Simulation summary

TASK run on a Ge dangling bond (backed by two Si and one Ge) with N in place of the Ge near the interface of SiO2 on relaxed Si0.25Ge0.75(001), 1.4 Å into the Si0.25Ge0.75 from interface 1 (remark: one site in one model; a metastable level in HSE06; the same calculation in HSE06 missed its lab check) finished: 0/-1 CTL relative to the Si0.25Ge0.75 VBM = 0.81 eV